Calculated properties

Ga2SbAs [I-42d] by r2SCAN+rVV10 -> elongation of the equilibrium shape 1.03, flatness of the equilibrium shape 1, share of the equilibrium shape on its main form of face 53 %, mean surface energy of the equilibrium shape 0.77 J/m², formation energy of a 5 nm particle -0.151 eV per atom, sphericity of the equilibrium shape 0.94
La12Ni6O25 [C222, No. 21] by r2SCAN meta-GGA (remark: with most of the surface rearranged) -> elongation of the equilibrium shape 1.06, flatness of the equilibrium shape 1.06, mean surface energy of the equilibrium shape 1.126 J/m², formation energy of a 5 nm particle -2.803 eV per atom, sphericity of the equilibrium shape 0.94
Sc2BiS [R-3m, No. 166] by r2SCAN meta-GGA -> elongation of the equilibrium shape 1.05, flatness of the equilibrium shape 1, share of the equilibrium shape on its main form of face 100 %, mean surface energy of the equilibrium shape 0.45 J/m², formation energy of a 5 nm particle -1.301 eV per atom, sphericity of the equilibrium shape 0.81
Li7Mg5 [C2/m, No. 12] by r2SCAN+rVV10 -> elongation of the equilibrium shape 1.07, flatness of the equilibrium shape 1.038, share of the equilibrium shape on its main form of face 19 %, mean surface energy of the equilibrium shape 0.71 J/m², formation energy of a 5 nm particle 0.073 eV per atom, sphericity of the equilibrium shape 0.95
zircon-type TaBO4 by r2SCAN meta-GGA -> elongation of the equilibrium shape 1, flatness of the equilibrium shape 1.58, mean surface energy of the equilibrium shape 1.05 J/m², formation energy of a 5 nm particle -2.848 eV per atom, sphericity of the equilibrium shape 0.84
SrGd2O4 [Pnma, No. 62] by r2SCAN+rVV10 -> elongation of the equilibrium shape 1.1, flatness of the equilibrium shape 1.14, share of the equilibrium shape on its main form of face 27 %, mean surface energy of the equilibrium shape 1.316 J/m², formation energy of a 5 nm particle -3.419 eV per atom, sphericity of the equilibrium shape 0.94
Ni3AuSi6 [R-3m, No. 166] by r2SCAN meta-GGA -> elongation of the equilibrium shape 1.06, flatness of the equilibrium shape 1, share of the equilibrium shape on its main form of face 20.8 %, mean surface energy of the equilibrium shape 1.40 J/m², formation energy of a 5 nm particle -0.186 eV per atom, sphericity of the equilibrium shape 0.95
LiNbO3-type LiTaO3 by r2SCAN meta-GGA -> elongation of the equilibrium shape 1.03
ThZr3N [Pmn21] by r2SCAN meta-GGA -> elongation of the equilibrium shape 1.07, flatness of the equilibrium shape 1.209, share of the equilibrium shape on its main form of face 26 %, mean surface energy of the equilibrium shape 1.54 J/m², formation energy of a 5 nm particle -0.447 eV per atom, sphericity of the equilibrium shape 0.94
Li4MgAl [Immm] by r2SCAN+rVV10 -> elongation of the equilibrium shape 1.07, flatness of the equilibrium shape 1.04, mean surface energy of the equilibrium shape 0.75 J/m², formation energy of a 5 nm particle 0.025 eV per atom, sphericity of the equilibrium shape 0.97
cementite-type Fe3B by r2SCAN meta-GGA -> elongation of the equilibrium shape 1.022, flatness of the equilibrium shape 1.02, mean surface energy of the equilibrium shape 2.68 J/m², formation energy of a 5 nm particle 0.046 eV per atom, sphericity of the equilibrium shape 0.97
tetragonal BaZn2As2 by r2SCAN meta-GGA -> elongation of the equilibrium shape 1, flatness of the equilibrium shape 1.301, mean surface energy of the equilibrium shape 0.48 J/m², formation energy of a 5 nm particle -0.717 eV per atom, sphericity of the equilibrium shape 0.87
HfPtGe [Pnma, No. 62] by r2SCAN meta-GGA -> elongation of the equilibrium shape 1.07, flatness of the equilibrium shape 1.08, share of the equilibrium shape on its main form of face 31.8 %, mean surface energy of the equilibrium shape 1.65 J/m², formation energy of a 5 nm particle -0.737 eV per atom, sphericity of the equilibrium shape 0.93
Sr5Ag2O8 [I4/mmm, No. 139] by r2SCAN meta-GGA -> elongation of the equilibrium shape 1, flatness of the equilibrium shape 1.53, share of the equilibrium shape on its main form of face 75 %, mean surface energy of the equilibrium shape 0.91 J/m², formation energy of a 5 nm particle -2.005 eV per atom, sphericity of the equilibrium shape 0.887
YHfSn [P4/nmm] by r2SCAN meta-GGA -> elongation of the equilibrium shape 1, flatness of the equilibrium shape 1.68, share of the equilibrium shape on its main form of face 41 %, mean surface energy of the equilibrium shape 1.10 J/m², formation energy of a 5 nm particle -0.384 eV per atom, sphericity of the equilibrium shape 0.87
ScAuGe [P63mc, No. 186] by r2SCAN meta-GGA -> elongation of the equilibrium shape 1, flatness of the equilibrium shape 1.15, share of the equilibrium shape on its main form of face 35 %, mean surface energy of the equilibrium shape 1.331 J/m², formation energy of a 5 nm particle -0.595 eV per atom, sphericity of the equilibrium shape 0.97
V3GaC [Cmcm, No. 63] by r2SCAN meta-GGA -> elongation of the equilibrium shape 1.05, flatness of the equilibrium shape 1.162, share of the equilibrium shape on its main form of face 40 %, mean surface energy of the equilibrium shape 2.43 J/m², formation energy of a 5 nm particle -0.248 eV per atom, sphericity of the equilibrium shape 0.92
LiBa3Sn3 [C2/m, No. 12] by r2SCAN+rVV10 -> elongation of the equilibrium shape 1.15, flatness of the equilibrium shape 1.087, share of the equilibrium shape on its main form of face 25 %, mean surface energy of the equilibrium shape 0.60 J/m², formation energy of a 5 nm particle -0.593 eV per atom, sphericity of the equilibrium shape 0.92
LiCuO2 [C2/m, No. 12] by r2SCAN meta-GGA -> elongation of the equilibrium shape 2.03, flatness of the equilibrium shape 2.49, share of the equilibrium shape on its main form of face 58 %, mean surface energy of the equilibrium shape 0.54 J/m², formation energy of a 5 nm particle -1.198 eV per atom, sphericity of the equilibrium shape 0.67
Sc4CoZn3 [P4/mmm, No. 123] by r2SCAN meta-GGA -> elongation of the equilibrium shape 1, flatness of the equilibrium shape 1.09, mean surface energy of the equilibrium shape 1.522 J/m², formation energy of a 5 nm particle -0.174 eV per atom, sphericity of the equilibrium shape 0.94
Mn4Co4GeSi3 [Pm] by r2SCAN meta-GGA -> elongation of the equilibrium shape 1.106, flatness of the equilibrium shape 1.07, mean surface energy of the equilibrium shape 1.92 J/m², formation energy of a 5 nm particle -0.214 eV per atom, sphericity of the equilibrium shape 0.95
Sc8Se3S4 [C2/m] by r2SCAN+rVV10 -> elongation of the equilibrium shape 1.01, flatness of the equilibrium shape 1, mean surface energy of the equilibrium shape 0.794 J/m², formation energy of a 5 nm particle -1.715 eV per atom, sphericity of the equilibrium shape 0.81
NbRu [P4/mmm] by r2SCAN meta-GGA -> elongation of the equilibrium shape 1, flatness of the equilibrium shape 1.05, share of the equilibrium shape on its main form of face 49.9 %, mean surface energy of the equilibrium shape 2.13 J/m², formation energy of a 5 nm particle 0.037 eV per atom, sphericity of the equilibrium shape 0.95
Ra3MoN4 [Pbca] by r2SCAN meta-GGA -> elongation of the equilibrium shape 1.09, flatness of the equilibrium shape 1.17, mean surface energy of the equilibrium shape 0.57 J/m², formation energy of a 5 nm particle -0.809 eV per atom